r2SCAN molecular dynamics run on H/Al(111) at a coverage of 4.8 atoms/nm², recoil ejection of AlH from the surface, collective outward-normal kick to AlH, 3 Al-Al and 2 Al-H surface bonds, Al 1.49 Å below the highest atom, 0.83 nm² cell, 0 K (remark: not checked against measurements) finished: outward kinetic energy left to the AlH3 once it has escaped (estimated after a recoil of 1.689 eV) = 0.01 eV, outward kinetic energy left to the AlH3 once it has escaped (estimated after a recoil of 1.743 eV) = 0.08 eV, outward kinetic energy left to the AlH3 once it has escaped (estimated after a recoil of 1.858 eV) = 0.16 eV, outward kinetic energy left to the AlH3 once it has escaped (estimated after a recoil of 2.044 eV) = 0.25 eV, outward kinetic energy left to the AlH3 once it has escaped (estimated after a recoil of 3.406 eV) = 1.71 eV, outward kinetic energy left to the AlH3 once it has escaped (estimated after a recoil of 5.677 eV) = 3.79 eV